Calculated properties

Crystal	Symmetry	Theory	Remark	FePdNi–MnPdNi mixing energy (P$\bar{6}$m2 endmembers as reference) [meV per atom]
MnFe2Pd3Ni3	R32	r2SCAN+rVV10	doubtful: it includes the strain energy of another functional's geometry	-8.411